DFT results

compound, case, functional, remark, zero-point vibrational energy (ZPVE) correction to the barrier height [eV], pre-exp. factor (300 °C) [s⁻¹]
inward diffusion of N at the Si-terminated hexagonal MoSi2(10-11) surface, "the most weakly bound atom of an adsorbed layer of 9.8 N atoms/nm² (7 per cell), with the others left on the surface, from its most stable site on the surface to that up to 2.15 Å deep", rev-vdW-DF2, "not checked against measurements; the layer reconstructs the surface, and other reconstructions may be lower; a whole plane shifted sideways, so it may depend on the slab's size; the highest saddle may be that of a move along the surface; rough, as the saddle is mainly a motion of other atoms", -0.03, 7.8e+12